Crystal & Case & Theory & Remark & Result \\
\hline
CH$_{2}$* dissociation to CH* + H* on Si-terminated IrSi(011) (cell axes ordered b < a < c) & - & harmonic transition-state theory on RPBE//rev-vdW-DF2 & - & log10(k$_{1}$/s⁻¹), forward step, T = 200 °C 0.8; log10(k$_{1}$/s⁻¹), forward step, T = 300 °C 2.9; log10(k$_{1}$/s⁻¹), forward step, T = 400 °C 4.5; lg(k$_{rev}$/s⁻¹) at 300 °C, site-normalised, unit coverages 9.3 \\
ligand dissociation step *Al(N(CH$_{3}$)$_{2}$)3 → *Al(N(CH$_{3}$)$_{2}$)2 + *N(CH$_{3}$)$_{2}$ over the Al–Ni-terminated NiAl (110) facet & - & harmonic transition-state theory on optB88-vdW//rev-vdW-DF2 & the same calculation in rev-vdW-DF2 missed its lab check on barriers & log10(k$_{1}$/s⁻¹), forward step, T = 200 °C 5.8; log10(k$_{1}$/s⁻¹), forward step, T = 300 °C 7.1; log10(k$_{1}$/s⁻¹), forward step, T = 400 °C 8.0; lg(k$_{rev}$/s⁻¹) at 300 °C, site-normalised, unit coverages 10.6; log10 of the reaction probability per gas-surface collision at 300 °C 0.0 \\
the reaction CH3NH2* → CH2NH2* + H* on Ni/Si-terminated NiSi(111) & - & harmonic transition-state theory on optB88-vdW//rev-vdW-DF2 & the same calculation in rev-vdW-DF2 missed its lab check on barriers; a much lower path may exist & log10(k$_{1}$/s⁻¹), forward step, T = 200 °C -2.9; log10(k$_{1}$/s⁻¹), forward step, T = 300 °C 0.0; log10(k$_{1}$/s⁻¹), forward step, T = 400 °C 2.1; lg(k$_{rev}$/s⁻¹) at 300 °C, site-normalised, unit coverages -2.0; log10 of the reaction probability per gas-surface collision at 300 °C -4.7 \\
reaction Mo((CH3)3CNH)((CH3)3CN)(NH2)* → Mo((CH3)3CN)(NH2)* + (CH3)3CNH* on Mo/N-terminated β-Mo2N(001) & - & harmonic transition-state theory on optB88-vdW//rev-vdW-DF2 & the same calculation in rev-vdW-DF2 missed its lab check on barriers; the program warned about an electronic state & log10(k$_{1}$/s⁻¹), forward step, T = 200 °C 7.8; log10(k$_{1}$/s⁻¹), forward step, T = 300 °C 8.8; log10(k$_{1}$/s⁻¹), forward step, T = 400 °C 9.6; lg(k$_{rev}$/s⁻¹) at 300 °C, site-normalised, unit coverages 7.5 \\
CH$_{2}$CH(O)CHCH* → CH$_{2}$CHO* + C$_{2}$H$_{2}$* on Mo(110) & - & harmonic transition-state theory on r2SCAN+rVV10//rev-vdW-DF2 & the same calculation in rev-vdW-DF2 missed its lab check on barriers; the barrier may be too low, as DFT didn't follow the whole path & log10(k$_{1}$/s⁻¹), forward step, T = 200 °C 9.6; log10(k$_{1}$/s⁻¹), forward step, T = 300 °C 10.2; log10(k$_{1}$/s⁻¹), forward step, T = 400 °C 10.6; lg(k$_{rev}$/s⁻¹) at 300 °C, site-normalised, unit coverages -0.4 \\
the reaction Al(N(CH3)2)I2* → Al(N(CH3)2)I* + I* on Al-terminated γ-TiAl(110) & - & harmonic transition-state theory on RPBE//rev-vdW-DF2 & - & log10(k$_{1}$/s⁻¹), forward step, T = 200 °C 12.2; log10(k$_{1}$/s⁻¹), forward step, T = 300 °C 12.2; log10(k$_{1}$/s⁻¹), forward step, T = 400 °C 12.2; lg(k$_{rev}$/s⁻¹) at 300 °C, site-normalised, unit coverages 10.4; log10 of the reaction probability per gas-surface collision at 300 °C 0.0 \\
the reaction MoI4* + Si* → MoI3* + SiI* on Si-terminated Mo5Si3(110) & - & harmonic transition-state theory on r2SCAN+rVV10//rev-vdW-DF2 & the same calculation in rev-vdW-DF2 missed its lab check on barriers & lg(k$_{f}$/s⁻¹) at 200 °C, site-normalised, unit coverages 6.2; lg(k$_{f}$/s⁻¹) at 300 °C, site-normalised, unit coverages 7.4; lg(k$_{f}$/s⁻¹) at 400 °C, site-normalised, unit coverages 8.3; lg(k$_{rev}$/s⁻¹) at 300 °C, site-normalised, unit coverages -10.6 \\
reaction Ir(MeCp)(chd)* + O* → Ir(cyclo[CH2CHCHCHCHCH])(MeCp)* + OH* on Ir(211) & chd: 1,3-cyclohexadiene & harmonic transition-state theory on optB88-vdW//rev-vdW-DF2 & the same calculation in rev-vdW-DF2 missed its lab check on barriers; a much lower path may exist & lg(k$_{f}$/s⁻¹) at 200 °C, site-normalised, unit coverages -7.0; lg(k$_{f}$/s⁻¹) at 300 °C, site-normalised, unit coverages -3.7; lg(k$_{f}$/s⁻¹) at 400 °C, site-normalised, unit coverages -1.3 \\
the reaction Ru(EtCp)(dmpd)* → Ru(CH3C(CH2)CHC(CH2)CH2)(EtCp)* + H* on Ru(10-15) & dmpd: 2,4-dimethylpentadienyl & harmonic transition-state theory on optB88-vdW//rev-vdW-DF2 & the same calculation in rev-vdW-DF2 missed its lab check on barriers; the barrier may be far too high, as the path may not begin at the reactant's lowest pose & log10(k$_{1}$/s⁻¹), forward step, T = 200 °C 1.3; log10(k$_{1}$/s⁻¹), forward step, T = 300 °C 3.3; log10(k$_{1}$/s⁻¹), forward step, T = 400 °C 4.8; lg(k$_{rev}$/s⁻¹) at 300 °C, site-normalised, unit coverages -8.7; log10 of the reaction probability per gas-surface collision at 300 °C 0.0 \\
the reaction CH4* → CH3* + H* on Rh(111) precovered with 6.0 CH3 per nm² & 1.01 nm² cell & harmonic transition-state theory on optB88-vdW//rev-vdW-DF2 & the same calculation in rev-vdW-DF2 missed its lab check on clean surfaces' barriers; the search may have missed a lower arrangement of the layer & log10(k$_{1}$/s⁻¹), forward step, T = 200 °C 4.3; log10(k$_{1}$/s⁻¹), forward step, T = 300 °C 5.3; log10(k$_{1}$/s⁻¹), forward step, T = 400 °C 6.1; lg(k$_{rev}$/s⁻¹) at 300 °C, site-normalised, unit coverages 9.6; log10 of the reactive sticking coefficient at 300 °C, neglecting site blocking by the layer -5.2 \\
the reaction TiI4* + SiH3* → TiI3* + SiH3I* on Si/Ti-terminated C54-TiSi2(131) (axes a < b < c) & - & harmonic transition-state theory on RPBE//rev-vdW-DF2 & the saddle has no imaginary mode on a rigid slab & lg(k$_{f}$/s⁻¹) at 200 °C, site-normalised, unit coverages -0.2; lg(k$_{f}$/s⁻¹) at 300 °C, site-normalised, unit coverages 2.1; lg(k$_{f}$/s⁻¹) at 400 °C, site-normalised, unit coverages 3.7; lg(k$_{rev}$/s⁻¹) at 300 °C, site-normalised, unit coverages 4.3 \\
reaction Ru(dmbd)(CO)3* → Ru(CH3C(CH)C(CH2)CH3)(CO)3* + H* on Ru/Si-terminated CsCl-type RuSi(110) precovered with 1.2 dmbd per nm² & 1.7 nm² cell, dmbd: 2,3-dimethylbutadiene & harmonic transition-state theory on rev-vdW-DF2 & this method missed its lab check on clean surfaces' barriers; may be too fast, as any rise to the separated fragments isn't counted & log10(k$_{1}$/s⁻¹), forward step, T = 200 °C 2.4; log10(k$_{1}$/s⁻¹), forward step, T = 300 °C 4.2; log10(k$_{1}$/s⁻¹), forward step, T = 400 °C 5.5; log10 of the reactive sticking coefficient at 300 °C, neglecting site blocking by the layer -7.3 \\